## K2Cu(CO3)2 (Fdd2)
DFT-r2SCAN results
effective valence band density of states (300 K): 1.1e+21 cm^-3
VB1–VB2 splitting in the spin channel of the VBM: 0.00 eV
splitting between the highest spin-up and highest spin-down valence states: 0.26 eV

## Rb4AgCl6 (P4/mnc)
r2SCAN+rVV10 results
EFG tensor eigenvalue V_zz for Rb: -4.24 ×10²¹ V/m²
EFG asymmetry (Rb): 0.06
modulus of the rubidium nuclear quadrupole coupling e²Qq/h: 13.7 MHz
maximum rubidium nuclear quadrupole resonance (NQR) frequency: 6.85 MHz
EFG tensor eigenvalue V_zz for Ag: 6.84 ×10²¹ V/m²
EFG asymmetry (Ag): 0.00

## Sr₃PdGa₃Ge₂ (P-62m)
DFT-r2SCAN results
palladium 4d occupation number per atom: 9.4
occupied Pd 4d band center relative to the Fermi level: -2.97 eV
gallium 4s occupation number per atom: 1.3
occupied Ga 4s band center relative to the Fermi level: -5.93 eV
gallium 4p occupation number per atom: 2.3
occupied Ga 4p band center relative to the Fermi level: -2.61 eV

## Sm₃SbO₃ (C2/m)
DFT-r2SCAN results
energy spacing of the two uppermost valence bands: 0.04 eV